alpha-BiClO₃Se, substitutional Te on the Se site (Te_Se), substituted fraction x = 1/4
functional: MACE-MPA-0+D3(BJ) (machine-learned potential)
substitutional energy: -0.7 eV

Zr2GaN (P63/mmc), Hf substituting for Zr, 1 in 16
functional: PET-OMat-S (machine-learned potential)
substitutional energy: 0.1 eV

Bi₃OSe₃ (P6₃/m, No. 176), substitutional F on the O site (F_O), substituted fraction x = 1/4
functional: r²SCAN
substitutional energy: -0.2 eV

NiPt₂Sc₄Zn (R3̄m, No. 166), substitutional Ta on the Sc site (Ta_Sc) (14-fold site), substituted fraction x = 1/16
functional: r2SCAN+SOC
substitutional energy: 1.4 eV